{"compound": "WTa₂Ge₆", "space_group": "#21", "method": "HSE06", "remark": "doubtful: it includes the strain energy of another functional's geometry", "formation energy per atom [eV/atom]": -0.14}
{"compound": "Au₃TiMg₂(110) slab", "space_group": "#123", "system": "film 8.9 angstroms in thickness", "method": "PBEsol", "workfunction [eV]": 4.11}
{"compound": "AlPt₂Co", "space_group": "#139", "system": "indium replacing aluminum, 1 in every 8 substituted", "method": "PBEsol", "N(E) within ~0.4 eV of EF [states/eV per atom]": 0.738, "DOS spin polarization near EF [%]": -58.05, "total magnetic moment per cell [μ_B]": 15.92, "maximum local spin moment [μ_B]": 1.697}
{"compound": "CuPt₄CoW₂", "space_group": "#47", "method": "r2SCAN", "N(E) within ~0.4 eV of EF [states/eV per atom]": 0.990, "maximum local spin moment [μ_B]": 1.962}
{"compound": "ordered RbAlSe₁.₅S₀.₅", "space_group": "#1", "method": "PBEsol", "volume [Å³ per atom]": 30.1}
{"compound": "AlY₂N₃", "space_group": "#12", "method": "PBEsol", "volume [Å³ per atom]": 12.5}
{"compound": "Ti₁₀B₅CSi₄", "space_group": "#6", "method": "PET-MAD-S 1.6 (machine-learned potential)", "bulk modulus [GPa]": 150}
{"compound": "PaO2", "space_group": "Fm-3m", "system": "Gd substituting for Pa, 1 in 8", "method": "PBEsol", "N(E) within ~0.4 eV of EF [states/eV per atom]": 1.041, "DOS spin polarization near EF [%]": -14.79, "total magnetic moment per cell [μ_B]": 5.087, "maximum local spin moment [μ_B]": 6.727}